Calculated properties

Task: estimate the r2SCAN+rVV10 result for Tl2Ag2TiSe4 [C222].
Answer: electron effective mass m* 1.70 m₀

Q: What does r2SCAN+rVV10 give for C2H7BaO8P [P2_1/c, #14]?
A: The electron effective mass m* is 12.00 m₀.

Q: What does r²SCAN give for AgCoSe2 [R3m]?
A: The electron effective mass m* is 0.35 m₀.

Q: What does r²SCAN give for F6GaIn3 [Fmmm, #69]?
A: The electron effective mass m* is 0.39 m₀.

Task: estimate the r2SCAN+U+rVV10 result for Cl9K3Mn2Sr [P-3m1, #164].
Answer: electron effective mass m* 1.10 m₀

Task: estimate the r²SCAN result for huntite-type Al3B4O12Tb.
Answer: electron effective mass m* 3.00 m₀

Q: What does r²SCAN give for AgO6SbTe [P-31c, #163]?
A: The electron effective mass m* is 0.35 m₀.

Q: What does r2SCAN+U give for CuMn2(AsO4)2 [P-1]?
A: The electron effective mass m* is 5.80 m₀.

Task: estimate the r2SCAN+rVV10 result for KNbO7Se2 [Cmc2_1, #36].
Answer: electron effective mass m* 2.60 m₀

Task: estimate the r²SCAN result for O6OsRa2Y [Fm-3m, #225].
Answer: electron effective mass m* 0.81 m₀

Task: estimate the r²SCAN result for CaCdPH [P63mc].
Answer: electron effective mass m* 0.49 m₀

Q: What does r2SCAN+rVV10 give for C12H11Cl2MnN5O [Cc, #9]?
A: The electron effective mass m* is 3.60 m₀.

Q: What does r²SCAN give for pyrochlore Gd2O7Sn2?
A: The electron effective mass m* is 0.37 m₀.

Task: estimate the r2SCAN+rVV10 result for C8H4O4Sn [C2, #5].
Answer: electron effective mass m* 2.90 m₀

Task: estimate the r2SCAN+U result for Co2O6PaRb2 [Cm, #8].
Answer: electron effective mass m* 17.00 m₀

Q: What does r2SCAN+rVV10 give for GeInLaS4 [P2_1, #4]?
A: The electron effective mass m* is 0.94 m₀.

Q: What does r²SCAN give for B2FrLi5O6 [C2/c, #15]?
A: The electron effective mass m* is 0.51 m₀.

Q: What does r2SCAN+rVV10 give for C24H28B2N4Ni [P-1, #2]?
A: The electron effective mass m* is 4.10 m₀.

Q: What does r²SCAN give for BaCuF6Pd [C2, #5]?
A: The electron effective mass m* is 30.00 m₀.

Task: estimate the r2SCAN+rVV10 result for Cs3Au3As2 [R-3m].
Answer: electron effective mass m* 0.55 m₀

Q: What does r2SCAN+U+rVV10 give for CrH2P3O10·2H2O [P2/c, #13]?
A: The electron effective mass m* is 22.00 m₀.

Q: What does r²SCAN give for TiPN3 [C2/c]?
A: The electron effective mass m* is 1.20 m₀.

Q: What does r2SCAN+rVV10 give for HN3 [Cc, #9]?
A: The electron effective mass m* is 4.80 m₀.

Task: estimate the r²SCAN result for Ag5Ba2S6Tb [C2/m, #12].
Answer: electron effective mass m* 0.56 m₀